{"formula": "methylated a-SiO₂ representing SiOCH, with surface densities of 2.8 nm⁻² for Si-CH₃ and 1.4 nm⁻² for OH", "case": "reaction O-H* + Si3H8 → O-SiH(SiH3)2* + H2, 1.45 nm² surface unit cell, gas-phase pressure of 10 Pa", "xc": "transition-state theory on optB88-vdW//r2SCAN+rVV10", "remark": "r2SCAN+rVV10 missed its lab check on sticking probabilities; one patch of a glass that a learned potential made; the slab may have a lower form", "Arrhenius activation energy at 250 °C, relative to the adsorbed state [eV]": 1.52, "log10 of the forward rate constant from the adsorbed state (s⁻¹) at 250 °C": -2.7, "base-10 logarithm of the reverse rate coefficient in s⁻¹ at 250 °C": -10.6, "log10 of the reactive sticking probability at 250 °C": -13.6}
{"formula": "amorphous Si₃N₄ surface with 4.3 NH₂ nm⁻² and 4.3 NH nm⁻²", "case": "reaction Ru(chd)(CO)3 → Ru(chd)(CO)2* + CO (Ru(chd)(CO)3 = tricarbonyl(1,3-cyclohexadiene)ruthenium), 1.16 nm² surface unit cell, gas-phase pressure of 10 Pa", "xc": "transition-state theory on ωB97M-V//r2SCAN+rVV10", "remark": "r2SCAN+rVV10 missed its lab check on sticking probabilities; its edge-sharing tetrahedra may be unusually reactive; one patch of a glass that a learned potential made; the slab has a lower form", "Arrhenius activation energy at 250 °C, relative to the adsorbed state [eV]": 1.61, "log10 of the forward rate constant from the adsorbed state (s⁻¹) at 250 °C": -2.3, "base-10 logarithm of the reverse rate coefficient in s⁻¹ at 250 °C": 4.4, "log10 of the reactive sticking probability at 250 °C": -12.8}
{"formula": "amorphous Al₂O₃ with 7.2×10¹⁴ OH/cm²", "case": "reaction O-H* + MoCl5 → O-MoCl4* + HCl at a full inhibitor layer of iodoethane (bound by EtI + H* → C2H5* + HI; 4.5 per nm²), less one molecule per cell,, 1.11 nm² surface unit cell, gas-phase pressure of 10 Pa", "xc": "transition-state theory on rev-vdW-DF2//r2SCAN+rVV10", "remark": "not checked against measurements; one patch of a glass that a learned potential made; the slab has a lower form; with estimated vibrations", "Arrhenius activation energy at 400 °C, relative to the adsorbed state [eV]": 0.63, "log10 of the forward rate constant from the adsorbed state (s⁻¹) at 400 °C": 6.9, "base-10 logarithm of the reverse rate coefficient in s⁻¹ at 400 °C": 7.6, "log10 of the reactive sticking probability at 400 °C": -6.1}